Ta₃Nb₈ (C2/m) / PET-OMat-S (machine-learned potential) (remark: without LO-TO splitting) / highest-frequency Γ mode without LO–TO splitting 191 1/cm
NbV4W5 (P4/mmm) / SevenNet-0 (machine-learned potential) (remark: without LO-TO splitting) / highest-frequency Γ mode without LO–TO splitting 243 1/cm
La6PtZn5 (Cmmm) / DFT-PBEsol (remark: without LO-TO splitting) / highest-frequency Γ mode without LO–TO splitting 142 1/cm
Rh₈In (I4/mmm) / DFT-PBEsol (remark: without LO-TO splitting) / highest-frequency Γ mode without LO–TO splitting 226 1/cm
Ti2VO4 (Fdd2) / SevenNet-l3i5 (machine-learned potential) (remark: doubtful: it relaxed to a cell whose proportions differ from the given one's by over 8%; without LO-TO splitting) / highest-frequency Γ mode without LO–TO splitting 495 1/cm
Ca₂LuSbO₆ (R3̄) / DFT-PBEsol (remark: without LO-TO splitting) / highest-frequency Γ mode without LO–TO splitting 722 1/cm
Tl₆SePo₂ (C2/m) / PET-MAD-S 1.6 (machine-learned potential) (remark: without LO-TO splitting) / highest-frequency Γ mode without LO–TO splitting 116 1/cm
CaCuZnAl (R3m) / DFT-PBEsol (remark: without LO-TO splitting) / highest-frequency Γ mode without LO–TO splitting 328 1/cm
MnRh5Cu2 (I4/mmm) / PET-OMat-S (machine-learned potential) (remark: without LO-TO splitting) / highest-frequency Γ mode without LO–TO splitting 242 1/cm
ZrTiSiGe (Pm) / PET-OMat-S (machine-learned potential) (remark: without LO-TO splitting) / highest-frequency Γ mode without LO–TO splitting 358 1/cm
Cd5S2Te3 (Imm2) / DFT-PBEsol (remark: without LO-TO splitting) / highest-frequency Γ mode without LO–TO splitting 264 1/cm
Ag8Al3 (C2/m) / DFT-PBEsol (remark: without LO-TO splitting) / highest-frequency Γ mode without LO–TO splitting 239 1/cm